We ran r²SCAN on La2CuS4 (#14) and found that its highest polar longitudinal frequency is 336 cm-1.
When ZrSe5 (#63) is calculated with HSE06 with spin–orbit coupling, the undoped conductivity over relaxation time (300 K) is 0.18 ×10¹⁸ per Ω m s, the undoped conductivity over relaxation time (600 K) is 2.5 ×10¹⁸ per Ω m s and the undoped conductivity over relaxation time (900 K) is 6.9 ×10¹⁸ per Ω m s.
When LaAuOSe (#67) (evaluated at temperature T = 300 K) is calculated with r²SCAN, the median free path (heat carriers) is 7.8 nm, the median speed (heat carriers) is 1.7 km/s and the median lifetime (heat carriers) is 6.0 ps.
We ran r2SCAN+rVV10 on Pd(NO3)2 (#14) and found that its highest phonon frequency is 1575 cm-1, its highest longitudinal phonon frequency at gamma is 1572 cm-1, its mean phonon frequency is 571 cm-1, its Debye temperature of the mean phonon frequency is 1095 K, its widest phonon gap is 300 cm-1 and its zero point energy is 106.2 meV/atom.
When hole transport in ordered Mg0.5Hg0.5Se (#8) is calculated with HSE06 with spin–orbit coupling, the Seebeck coefficient at 900 K (doping 1e+18 per cm³) is 686 μV/K, the Seebeck coefficient at 900 K (doping 1e+19 per cm³) is 489 μV/K, the Seebeck coefficient at 900 K (doping 1e+20 per cm³) is 297 μV/K and the Seebeck coefficient at 900 K (doping 1e+21 per cm³) is 133 μV/K.
We ran r2SCAN+rVV10 and r2SCAN on BiBr3 (#12) and found that its electron Frohlich coupling is 2.76, its electron polaron binding is 56 meV, its electron polaron mass is 1.3 m_e, its hole Frohlich coupling is 5.55 and its mean longitudinal polar phonon is 20 meV.
We ran r2SCAN+rVV10 on α-UO2(OH)2 and found that its rms displacement along one axis at 298 K (U) is 0.074 Å, its rms displacement along one axis at 298 K (O) is 0.104 Å and its rms displacement along one axis at 298 K (H) is 0.149 Å.
We ran HSE06 with spin–orbit coupling on holes in Ce(SO4)2·4H2O (Fddd) (remark: The holes are so heavy that they may hop rather than move in bands, which the calculation assumes) and found that its Seebeck coefficient at 600 K (doping 1e+18 per cm³) is 827 μV/K, its Seebeck coefficient at 600 K (doping 1e+19 per cm³) is 629 μV/K, its Seebeck coefficient at 600 K (doping 1e+20 per cm³) is 430 μV/K and its Seebeck coefficient at 600 K (doping 1e+21 per cm³) is 232 μV/K.
We ran HSE06 with spin–orbit coupling on holes in Be2GeSiN4 (I-4) and found that its highest power factor over relaxation time (with a coefficient of at least 100 microvolt per K, 300 K) is 27 ×10¹⁰ W/(m K² s).
When hole transport in ordered CuIn0.5Al0.5S2 (#121) is calculated with r2SCAN with spin–orbit coupling (remark: The undoped crystal's own electrons and holes change the coefficient by 10 μV/K or more up to 10¹⁸ per cm³ at 900 K, and the second set's often at heavier doping and lower temperature too. Those values hang on the gap, and on giving electrons and holes the same relaxation time. r2SCAN usually makes a gap too narrow. HSE06 gives these bands a gap of 1.75 eV), the Seebeck coefficient at 900 K (doping 1e+18 per cm³) is 294 μV/K, the Seebeck coefficient at 900 K (doping 1e+19 per cm³) is 574 μV/K, the Seebeck coefficient at 900 K (doping 1e+20 per cm³) is 387 μV/K and the Seebeck coefficient at 900 K (doping 1e+21 per cm³) is 206 μV/K.
We ran r2SCAN with spin–orbit coupling on electrons in ZrP2O6F2 (P-3m1) and found that its Seebeck coefficient at 900 K (doping 1e+18 per cm³) is -709 μV/K, its Seebeck coefficient at 900 K (doping 1e+19 per cm³) is -511 μV/K, its Seebeck coefficient at 900 K (doping 1e+20 per cm³) is -314 μV/K and its Seebeck coefficient at 900 K (doping 1e+21 per cm³) is -138 μV/K.
When Sr3GaRhO6 (#167) is calculated with r²SCAN, the rms displacement at 298 K (O, c) is 0.089 Å and the rms displacement at 298 K (O, perpendicular to c) is 0.085 Å.
When PdF3 (#150) is calculated with r²SCAN, the mean on site force constant (Pd) is 424 N/m and the mean on site force constant (F) is 102 N/m.
When ZnGaSnSb3 (#44) is calculated with r2SCAN+rVV10, the vibrational free energy (50 K) is 23 meV/atom, the vibrational free energy (100 K) is 17 meV/atom, the vibrational free energy (200 K) is -8 meV/atom, the vibrational free energy (298 K) is -45 meV/atom, the vibrational free energy (600 K) is -201 meV/atom and the vibrational free energy (1000 K) is -468 meV/atom.
When L12 FePd3 (evaluated at temperature T = 600 K) is calculated with r²SCAN (remark: metallic, and in good metals electrons carry most of the heat; the lattice part leaves out scattering by electrons, so may be too high), the lattice thermal conductivity is 2.4 W/(m K), the isotopically pure lattice thermal conductivity is 2.4 W/(m K), the lattice thermal conductivity in 100 nm grains is 2.1 W/(m K), the lattice thermal diffusivity is 0.83 mm²/s, the isochoric heat capacity is 2.85 MJ/(m³ K) and the heat capacity weighted anharmonic linewidth percent of frequency is 6.2.
We ran PBEsol with spin–orbit coupling on SrPtSi3 (#107) and found that its phonon-limited resistivity at 300 K is 22.0 μΩ cm.